DFT results

At the DFT-LDA level, Pca21-phase Hf0.5Zr0.5O2 doped with 12.5% La and 6.25% Ce (cation-site basis) and containing 3.12% compensating O vacancies (O-site basis) (mechanically free, single Hf13Zr13La4Ce2O62 SQS, monodomain, long axis as 1, polarization as 3, sign of P taken from the fluorite reference) (remark: not checked against measurements; the polar phase is strongly distorted) shows a C44 of 76 GPa, a C55 of 69 GPa and a C66 of 87 GPa. At the DFT-LDA level, Hf0.5Zr0.5O2:Ga (Pca2₁, 6.25% cation-site substitution, 1.56% of O sites vacant for charge balance) (coherently strained (001) film, -3% biaxial, disorder represented by one Hf15Zr15Ga2O63 quasirandom cell, single ferroelectric domain, 1-axis long, 3-axis parallel to the fluorite-referenced polarization) (remark: not checked against measurements) shows a C44 of 79 GPa, a C55 of 87 GPa and a C66 of 137 GPa. According to GGA-PBEsol, Lu/Ta co-substituted Pca2₁ HfO2 (Lu on 12.5% of cation sites, Ta on 12.5% of cation sites) (mechanically free, single Hf24Lu4Ta4O64 SQS, monodomain, long axis as 1, polarization as 3, sign of P taken from the fluorite reference) (remark: not checked against measurements) has a C44 of 87 GPa, a C55 of 87 GPa and a C66 of 128 GPa. According to r²SCAN, Hf0.5Zr0.5O2:Ba (Pca2₁, 6.25% cation-site substitution, 3.12% of O sites vacant for charge balance) (coherently strained (001) film, +2% biaxial, disorder represented by one Hf15Zr15Ba2O62 quasirandom cell, single ferroelectric domain, 1-axis long, 3-axis parallel to the fluorite-referenced polarization) (remark: not checked against measurements) has a C44 of 73 GPa, a C55 of 47 GPa and a C66 of 66 GPa. According to DFT-LDA, ZrO2:Sc (Pca2₁, 6.25% cation-site substitution, 1.56% of O sites vacant for charge balance) (coherently strained (001) film, +2% biaxial, disorder represented by one Zr30Sc2O63 quasirandom cell, single ferroelectric domain, 1-axis long, 3-axis parallel to the fluorite-referenced polarization) (remark: not checked against measurements) has a C44 of 77 GPa, a C55 of 73 GPa and a C66 of 101 GPa. At the r²SCAN level, Gd/Ta co-substituted Pca2₁ HfO2 (Gd on 6.25% of cation sites, Ta on 6.25% of cation sites) (mechanically free, single Hf28Gd2Ta2O64 SQS, monodomain, long axis as 1, polarization as 3, sign of P taken from the fluorite reference) (remark: not checked against measurements) shows a C44 of 93 GPa, a C55 of 88 GPa and a C66 of 130 GPa. According to r²SCAN, polar orthorhombic (Pca21) HfO2 with Ce on 6.25% of the cation sites ((001) film at -1% biaxial strain, one quasi-random Hf30Ce2O64 cell, single domain, axis 1 the long one and 3 along the polarization as counted from fluorite) (remark: not checked against measurements) has a C44 of 96 GPa, a C55 of 94 GPa and a C66 of 138 GPa. According to r²SCAN+rVV10, ZrO2:Y (Pca2₁, 6.25% cation-site substitution, 1.56% of O sites vacant for charge balance) (coherently strained (111) film, -2% biaxial, disorder represented by one Zr30Y2O63 quasirandom cell, single ferroelectric domain, 1-axis long, 3-axis parallel to the fluorite-referenced polarization) (remark: not checked against measurements) has a C44 of 83 GPa, a C55 of 83 GPa and a C66 of 118 GPa. According to GGA-PBEsol, polar orthorhombic (Pca21) ZrO2 with Y on 6.25% of the cation sites, Ce on 3.12% of the cation sites and compensating vacancies on 1.56% of the O sites (stress-free, one quasi-random Zr29Y2CeO63 cell, single domain, axis 1 the long one and 3 along the polarization as counted from fluorite) (remark: not checked against measurements) has a C44 of 73 GPa, a C55 of 71 GPa and a C66 of 101 GPa. According to r²SCAN+rVV10, Hf0.5Zr0.5O2:Mg (Pca2₁, 3.12% cation-site substitution, 1.56% of O sites vacant for charge balance) (coherently strained (111) film, +3% biaxial, disorder represented by one Zr16Hf15MgO63 quasirandom cell, single ferroelectric domain, 1-axis long, 3-axis parallel to the fluorite-referenced polarization) (remark: not checked against measurements) has a C44 of 70 GPa, a C55 of 42 GPa and a C66 of 85 GPa. According to GGA-PBEsol, HfO2 (polar orthorhombic, No. 29) doped with Gd on 6.25% of cation sites and F on 3.12% of anion sites (mechanically free, single Hf30Gd2O62F2 SQS, monodomain, long axis as 1, polarization as 3, sign of P taken from the fluorite reference) (remark: not checked against measurements) has a C44 of 86 GPa, a C55 of 85 GPa and a C66 of 123 GPa. At the r²SCAN level, polar orthorhombic HfO2 containing Sn on 3.12% of cation sites and uncompensated V_O on 1.56% of O sites (mechanically free, single Hf31SnO63 SQS, monodomain, long axis as 1, polarization as 3, sign of P taken from the fluorite reference) (remark: not checked against measurements) shows a C44 of 91 GPa, a C55 of 86 GPa and a C66 of 125 GPa. At the HSE level, HfO2:In (Pca2₁, 18.8% cation-site substitution, 4.69% of O sites vacant for charge balance) (mechanically free, single Hf26In6O61 SQS, monodomain, long axis as 1, polarization as 3, sign of P taken from the fluorite reference) (remark: not checked against measurements; the polar phase is strongly distorted) shows a C44 of 65 GPa, a C55 of 49 GPa and a C66 of 85 GPa. According to GGA-PBEsol, polar orthorhombic Hf0.5Zr0.5O2 containing Si on 6.25% of cation sites and uncompensated V_O on 1.56% of O sites (mechanically free, single Hf15Zr15Si2O63 SQS, monodomain, long axis as 1, polarization as 3, sign of P taken from the fluorite reference) (remark: not checked against measurements) has a C44 of 73 GPa, a C55 of 31 GPa and a C66 of 88 GPa. At the GGA-PBEsol level, polar orthorhombic (Pca21) HfO2 with La on 6.25% of the cation sites and Ta on 6.25% of the cation sites (stress-free, one quasi-random Hf28La2Ta2O64 cell, single domain, axis 1 the long one and 3 along the polarization as counted from fluorite) (remark: not checked against measurements) shows a C44 of 86 GPa, a C55 of 83 GPa and a C66 of 122 GPa. At the DFT-LDA level, Hf0.5Zr0.5O2:Be (Pca2₁, 3.12% cation-site substitution, 1.56% of O sites vacant for charge balance) (coherently strained (111) film, 0% biaxial, disorder represented by one Zr16Hf15BeO63 quasirandom cell, single ferroelectric domain, 1-axis long, 3-axis parallel to the fluorite-referenced polarization) (remark: not checked against measurements) shows a C44 of 85 GPa, a C55 of 83 GPa and a C66 of 119 GPa. According to HSE, polar orthorhombic (Pca21) HfO2 with N on 9.38% of the anion sites and compensating vacancies on 4.69% of the O sites (stress-free, Hf32O55N6 cell, single domain, axis 1 the long one and 3 along the polarization as counted from fluorite) (remark: not checked against measurements; the polar phase is strongly distorted) has a C44 of 81 GPa, a C55 of 70 GPa and a C66 of 102 GPa. According to HSE, Pca21-phase HfO2 doped with 6.25% Gd and 6.25% Sc (cation-site basis) and containing 3.12% compensating O vacancies (O-site basis) (mechanically free, single Hf28Gd2Sc2O62 SQS, monodomain, long axis as 1, polarization as 3, sign of P taken from the fluorite reference) (remark: not checked against measurements) has a C44 of 83 GPa, a C55 of 72 GPa and a C66 of 107 GPa. According to GGA-PBEsol, Ce-doped polar orthorhombic ZrO2 (Pca2₁) with Ce on 12.5% of cation sites (coherently strained (111) film, +2% biaxial, disorder represented by one Zr28Ce4O64 quasirandom cell, single ferroelectric domain, 1-axis long, 3-axis parallel to the fluorite-referenced polarization) (remark: not checked against measurements) has a C44 of 69 GPa, a C55 of 54 GPa and a C66 of 85 GPa. According to r²SCAN+rVV10, polar orthorhombic (Pca21) HfO2 with Ba on 3.12% of the cation sites and compensating vacancies on 1.56% of the O sites ((001) film at +2% biaxial strain, one quasi-random Hf31BaO63 cell, single domain, axis 1 the long one and 3 along the polarization as counted from fluorite) (remark: not checked against measurements) has a C44 of 87 GPa, a C55 of 69 GPa and a C66 of 104 GPa. According to r²SCAN, polar orthorhombic (Pca21) HfO2 with Ca on 3.12% of the cation sites and compensating vacancies on 1.56% of the O sites ((001) film at +1% biaxial strain, one quasi-random Hf31CaO63 cell, single domain, axis 1 the long one and 3 along the polarization as counted from fluorite) (remark: not checked against measurements) has a C44 of 88 GPa, a C55 of 75 GPa and a C66 of 113 GPa. At the r²SCAN level, HfO2:Mg (Pca2₁, 6.25% cation-site substitution, 3.12% of O sites vacant for charge balance) (mechanically free, single Hf30Mg2O62 SQS, monodomain, long axis as 1, polarization as 3, sign of P taken from the fluorite reference) (remark: not checked against measurements) shows a C44 of 81 GPa, a C55 of 80 GPa and a C66 of 109 GPa. According to DFT-LDA, La/Nb co-substituted Pca2₁ HfO2 (La on 3.12% of cation sites, Nb on 3.12% of cation sites) (mechanically free, single Hf30LaNbO64 SQS, monodomain, long axis as 1, polarization as 3, sign of P taken from the fluorite reference) (remark: not checked against measurements) has a C44 of 93 GPa, a C55 of 97 GPa and a C66 of 138 GPa. According to r²SCAN+rVV10, o-HfO2 (Pca2₁, polar) with 3.12% of O sites vacant and uncompensated (monodomain (111) film under -2% biaxial epitaxial strain, Hf32O62 cell, long axis along 1, polarization (relative to fluorite) along 3) (remark: not checked against measurements) has a C44 of 102 GPa, a C55 of 110 GPa and a C66 of 152 GPa. At the r²SCAN level, o-ZrO2 (Pca2₁, polar) with 3.12% of O sites vacant and uncompensated (σ = 0, Zr32O62 simulation cell, monodomain, direction 1 = longest axis, direction 3 = +P defined from the fluorite structure) (remark: not checked against measurements) shows a C44 of 85 GPa, a C55 of 84 GPa and a C66 of 122 GPa. At the GGA-PBEsol level, Pca21-phase Hf0.5Zr0.5O2 doped with 12.5% Y and 6.25% Ti (cation-site basis) and containing 3.12% compensating O vacancies (O-site basis) (mechanically free, single Hf13Zr13Y4Ti2O62 SQS, monodomain, long axis as 1, polarization as 3, sign of P taken from the fluorite reference) (remark: not checked against measurements; the polar phase is strongly distorted) shows a C44 of 69 GPa, a C55 of 63 GPa and a C66 of 83 GPa. According to r²SCAN, polar orthorhombic (Pca21) Hf0.5Zr0.5O2 with Al on 12.5% of the cation sites, Si on 6.25% of the cation sites and compensating vacancies on 3.12% of the O sites (stress-free, one quasi-random Hf13Zr13Al4Si2O62 cell, single domain, axis 1 the long one and 3 along the polarization as counted from fluorite) (remark: not checked against measurements; the polar phase is strongly distorted) has a C44 of 61 GPa, a C55 of 24 GPa and a C66 of 74 GPa. At the r²SCAN level, Ce-doped polar orthorhombic ZrO2 (Pca2₁) with Ce on 6.25% of cation sites (coherently strained (001) film, +1% biaxial, disorder represented by one Zr30Ce2O64 quasirandom cell, single ferroelectric domain, 1-axis long, 3-axis parallel to the fluorite-referenced polarization) (remark: not checked against measurements) shows a C44 of 80 GPa, a C55 of 68 GPa and a C66 of 101 GPa. At the r²SCAN+rVV10 level, polar orthorhombic (Pca21) HfO2 with Si on 6.25% of the cation sites, with the dopants filling adjacent cation planes in turn, normal to the polar phase's b axis (stress-free, Hf30Si2O64 cell, single domain, axis 1 the long one and 3 along the polarization as counted from fluorite) (remark: not checked against measurements; linear only in small strains) shows a C44 of 82 GPa, a C55 of 56 GPa and a C66 of 102 GPa. At the GGA-PBEsol level, polar orthorhombic (Pca21) HfO2 with Lu on 6.25% of the cation sites and compensating vacancies on 1.56% of the O sites (stress-free, one quasi-random Hf30Lu2O63 cell, single domain, axis 1 the long one and 3 along the polarization as counted from fluorite) (remark: not checked against measurements) shows a C44 of 85 GPa, a C55 of 83 GPa and a C66 of 120 GPa. According to DFT-LDA, Ga/V co-substituted Pca2₁ Hf0.5Zr0.5O2 (Ga on 9.38% of cation sites, V on 9.38% of cation sites) (mechanically free, single Hf13Zr13Ga3V3O64 SQS, monodomain, long axis as 1, polarization as 3, sign of P taken from the fluorite reference) (remark: not checked against measurements) has a C44 of 69 GPa, a C55 of 48 GPa and a C66 of 87 GPa. According to r²SCAN+rVV10, polar orthorhombic (Pca21) ZrO2 with Sr on 6.25% of the cation sites and compensating vacancies on 3.12% of the O sites (stress-free, one quasi-random Zr30Sr2O62 cell, single domain, axis 1 the long one and 3 along the polarization as counted from fluorite) (remark: not checked against measurements) has a C44 of 82 GPa, a C55 of 73 GPa and a C66 of 99 GPa.